DFT (PBE) predicts that SiGe5P8 in Pm has a mean P-site bond distance (CN = 3) of 2.357 angstrom.
DFT (PBE) gives Si5GeP8 in Pm a mean P-site bond distance (CN = 3) of 2.280 angstrom.
DFT (PBEsol) predicts that Cs4P2S5 in Cm has a mean P-site bond distance (CN = 3) of 2.130 angstrom.